{"compound": "SrIn₂GeO₆", "space_group": "#142", "method": "DFT-r2SCAN", "magnetization M [μB per atom]": 0.0}
{"compound": "SmBiMoO5", "space_group": "P-1", "method": "r2SCAN+rVV10", "mean atomic volume [Å³/atom]": 15}
{"compound": "B₁₄Se₅", "space_group": "#63", "method": "the RPA on the volume (on r2SCAN's orbitals)", "volume in the random-phase approximation [Å³/atom]": 12.87}
{"compound": "YMg₃N₃", "space_group": "#63", "method": "the learned potential PET-MAD, at its own relaxed structure and not DFT's", "volume V after geometry optimisation with a machine-learned force field [Å³/atom]": 12.60, "ML-potential energy of formation for structures optimised with the same potential [eV/atom]": -1.042, "ΔE_MLIP vs. competing phases (all phases MLIP-relaxed) [meV atom⁻¹]": 183}
{"compound": "In₄C₃", "space_group": "#220", "method": "DFT-r2SCAN", "volumetric mass density [g/cm^3]": 6.12, "energy of cohesion [eV/atom]": 3.69}
{"compound": "BaCa2MnPHF4", "space_group": "R3m", "system": "(11-20) surface", "method": "DFT-r2SCAN", "surface formation energy [J m-2]": 0.6}
{"compound": "NaSrAuHgAs₂", "space_group": "#156", "method": "r2SCAN+rVV10", "theoretical energy gap [eV]": 0.0}
{"compound": "Sc₂MoN₄", "space_group": "#194", "method": "DFT-r2SCAN", "magnetization M [μB per atom]": 0.0}
{"compound": "NiW₂O₇", "space_group": "#1", "method": "r2SCAN+U+rVV10", "remark": "the magnetic order is undecided", "magnetization M [μB per atom]": 0.0}
{"compound": "FeCoAs₂", "space_group": "#11", "method": "DFT-r2SCAN", "modulus of elasticity in shear [GPa]": 86, "Young's modulus of elasticity [GPa]": 212}
{"compound": "Mn4BeAlB4", "space_group": "Pmma", "method": "DFT-r2SCAN", "formation enthalpy [eV/atom]": -0.4}
{"compound": "Zn5N3", "space_group": "P-3m1", "method": "DFT-r2SCAN", "formation enthalpy [eV/atom]": 0.0}